1. HfTi [P4/mmm, tetragonal]: PET-OMAD-S (machine-learned potential) elastic Debye temperature 208.9 K
2. HfTaC2 [P4/mmm, tetragonal], (1,1) superlattice: DFT (PBEsol) elastic Debye temperature 584.3 K